DFT results

Calculations on Al<sub>2</sub>CuF<sub>2</sub>O<sub>7</sub>Si<sub>2</sub> (No. 62) with DFT-r2SCAN yield a mass-specific isochoric heat capacity at 298 K of 0.696 kJ/(kg K).